When Ag (Fm-3m) is measured, the mean surface energy is 1.14 J/m² (crystal-vapour). The (0001) surface of Ag (R-3m) (14.6 Å film) was studied in PET-OMat-S (machine-learned potential), where its surface formation energy equals 0.69 J/m².
Within PET-OMAD-S+D3(BJ) (machine-learned potential), the (11-20) surface of InGaAlSb3 (P3m1) (9.0 Å film) is found to have a surface formation energy of 0.72 J/m².
the Ag2 Pd1 Sn1 (010) surface (P2_1/m) (4.7 Å thick) was studied in GGA-PBEsol, where its surface formation energy equals 0.91 J/m².
the L10 PdNi (110) surface (7.5 Å thick) was studied in MACE-MPA-0 (machine-learned potential), where its surface formation energy equals 1.79 J/m².
Within GGA-PBEsol, the NaCl-type tin selenide (110) surface (8.4 Å thick) is found to have a surface formation energy of 0.32 J/m².
Within GGA-PBEsol, the Al2 Cu1 Pt1 (001) surface (P2_1) (14.5 Å thick) is found to have a surface formation energy of 1.38 J/m².
Within GGA-PBEsol, the Cu2 Se2 Tl1 (101) surface (I4/mmm) (3.7 Å thick) is found to have a surface formation energy of 0.37 J/m².
the Au1 Cu1 Sb1 (010) surface (Pmm2) (14.7 Å thick) was studied in r2SCAN+SOC (remark: doubtful: it includes the strain energy of another functional's geometry), where its surface formation energy equals 0.60 J/m².
the Ga3 Pt2 (0001) surface (P-3m1) (20.9 Å thick) was studied in GGA-PBEsol, where its surface formation energy equals 1.21 J/m².
the Co1 Cu1 (11-20) surface (P-6m2) (7.5 Å thick) was studied in EAM (force field), where its surface formation energy equals 1.97 J/m².
the Co1 Mn1 (10-10) surface (R-3m) (4.9 Å thick) was studied in MEAM (force field), where its surface formation energy equals 1.77 J/m².
Within GGA-PBEsol, the Nb1 O8 Ta2 Ti1 (010) surface (Imm2) (6.9 Å thick) is found to have a surface formation energy of 0.88 J/m².
the Ag2 Cu1 Sn1 (100) surface (Pmn2_1) (9.2 Å thick) was studied in MACE-MPA-0 (machine-learned potential), where its surface formation energy equals 0.62 J/m².
Within rSCAN, the (11-20) surface of Cu2SeBr (R3m) (3.9 Å film) (remark: doubtful: it includes the strain energy of another functional's geometry) is found to have a surface formation energy of 0.31 J/m².
the In1 N6 Sc5 (100) surface (C2/m) (9.5 Å thick) was studied in GGA-PBE (remark: doubtful: it includes the strain energy of another functional's geometry), where its surface formation energy equals 2.71 J/m².
the N1 Re3 (11-20) surface (P-6m2) (4.2 Å thick) was studied in rev-vdW-DF2 (remark: doubtful: it includes the strain energy of another functional's geometry), where its surface formation energy equals 4.10 J/m².
Within GGA-PBE, the Si4 Ti1 V1 (010) surface (Amm2) (5.2 Å thick) is found to have a surface formation energy of 1.89 J/m².
Within GGA-PBEsol, the Al1 Ga1 N4 Sc2 (11-20) surface (P3m1) (6.6 Å thick) is found to have a surface formation energy of 1.55 J/m².
the Pb2 Se1 Te1 (11-20) surface (R-3m) (6.8 Å thick) was studied in r2SCAN meta-GGA (remark: doubtful: it includes the strain energy of another functional's geometry), where its surface formation energy equals 0.54 J/m².
the Cd2 I1 P3 (001) surface (C2/c) (7.4 Å thick) was studied in PBE+D3(BJ) (remark: doubtful: it includes the strain energy of another functional's geometry), where its surface formation energy equals 0.88 J/m².
Within DFT-LDA, the dibarium nitride (11-20) surface (R-3m) (5.9 Å thick) is found to have a surface formation energy of 0.70 J/m².
the Ge1 Pt2 Si1 (100) surface (Pmn2_1) (3.6 Å thick) was studied in GGA-PBEsol, where its surface formation energy equals 1.15 J/m².
the C1 Hf1 N2 Ti2 (110) surface (I4/mmm) (6.6 Å thick) was studied in r2SCAN meta-GGA, where its surface formation energy equals 1.39 J/m².
Within SevenNet-0 (machine-learned potential), the As1 Co1 Li1 (001) surface (P4/nmm) (12.1 Å thick) is found to have a surface formation energy of 0.33 J/m².